r2SCAN+rVV10 run on Cl-terminated (-111) surface of monoclinic HfO2 with 9.2 Cl atoms per nm², top Hf atom (originally bonded to 4 O and 3 Cl) carrying 1 Br (the surface has 1 Cl fewer), surface area of 1.31 nm² per cell (remark: includes the strain of a crowded layer) finished: Bader charge of the Hf atom = 2.46 e, outward displacement of the Hf atom = 2.61 Å, length of the Hf atom's shortest bond to the surface = 2.06 Å, number of the Hf atom's remaining bonds to the surface = 4
r2SCAN+rVV10 run on fluorinated monoclinic HfO2(-111), with 18.3 F per nm², top Hf atom (originally bonded to already come out onto the surface, 6.3 Å from its site, and has 6 F) carrying 1 HCOO (the surface has 1 F fewer), in a rebuilt form of the surface, 1.31 nm² cell (remark: the surface has many rebuilt forms, and lower ones may exist; the surface is metastable, as it has a lower form) finished: Bader charge of the Hf atom = 2.86 e, total Bader charge of the ligands = -0.66 e, outward displacement of the Hf atom = -0.33 Å, length of the Hf atom's shortest bond to the surface = 2.11 Å, number of the Hf atom's remaining bonds to the surface = 3